DFT results

Within rev-vdW-DF2, ordered GeS$_{0.125}$Se$_{0.875}$ (Pm, no. 6) ([010]–[100] shear strain: +3.6%) is found to have a calculated E$_{gap}$ of 0.66 eV.

Within PET-OMat-S (machine-learned potential), La$_{3}$TiAl$_{2}$O$_{9}$ (P4/mmm, no. 123) (+2% [110] uniaxial strain, lateral dimensions fixed) is found to have an E(ε) − E(0) of 4.576 meV atom⁻¹ and a longitudinal stress in uniaxial tension (+) or compression (−) of 6.224 GPa.

Within DFT-PBE, Sr2ZrNbO6 (P4/mmm) (at 6 GPa) is found to have a density of states within about 0.2 eV of the Fermi energy of 0.203 states/eV per atom.

Within rigid-ion Morse (force field), Ruddlesden-Popper Sr$_{2}$ZrO$_{4}$ (ε$_{biax}$ = -4.5% in the (001) plane) is found to have an E(ε) − E(0) of 77.01 meV atom⁻¹ and a mean biaxial stress (tension positive) of -19.54 GPa.

WMoSe$_{3}$Te (P3m1, no. 156) (-2.25% [1$\bar{1}$00] uniaxial strain, lateral dimensions fixed) was studied in GW (G₀W₀@LDA) (remark: doubtful), where its calculated minimum direct energy gap equals 1.197 eV.

Ta6GeSi (Pm-3) was studied in DFT-PBEsol, where its cell volume per atom equals 16.5 Å3/atom.

Within rigid-ion Morse (force field), ordered Ge$_{0.5}$Si$_{0.5}$O$_{2}$ (Ima2, no. 46) is found to have a cell volume per atom of 21.2 Å3/atom.

BaCrO$_{3}$ (Pm$\bar{3}$m, no. 221) (in the BaMoO$_{3}$ lattice) was studied in MS2, where its net magnetic moment μ equals 0.40 μB per atom.